When N on O's site with added H near the interface of amorphous SiO2 on amorphous InGaZnO4 (6.5 Å into the amorphous InGaZnO4 from interface 1) is calculated with DFT-HSE06 (remark: one site in one model; a metastable level; the glass itself may hold the carrier; the passivant doesn't stay bonded at the defect; includes a wider rearrangement of the stack; an unsure charge correction; this method missed its lab check), the trap energy E_T − E_V for the +4/+3 transition, with respect to the a-InGaZnO4 valence band is 2.17 eV, the trap energy E_T − E_V for the +3/+2 transition, with respect to the a-InGaZnO4 valence band is 2.38 eV and the trap energy E_T − E_V for the +2/+1 transition, with respect to the a-InGaZnO4 valence band is 2.17 eV.
When substitutional C on an O site near the amorphous Al2O3/amorphous InGaZnO4 interface (within non-crystalline InGaZnO4, 3.5 Å from interface no. 2) is calculated with TASK (remark: one site in one model; the glass itself may hold the carrier; a nearby site is lower; a lower state of another sort isn't counted; includes a wider rearrangement of the stack; an unsure charge correction; the same calculation in HSE06 missed its lab check), the trap energy E_T − E_V for the +6/+4 transition, with respect to the a-InGaZnO4 valence band is 1.66 eV.
We ran DFT-r2SCAN on substitutional Ga on an Hf site near the amorphous HfO2/amorphous InGaZnO4 interface (z = 1.7 Å into a-HfO2 (z = 0 at interface 2), bonding neighbors: 6 O) (remark: one site in one model; a metastable level in HSE06; involves a charge at which the stack's own anions bond to each other; the same calculation in HSE06 missed its lab check) and found that its trap energy E_T − E_V for the +1/0 transition, with respect to the a-InGaZnO4 valence band is 1.01 eV.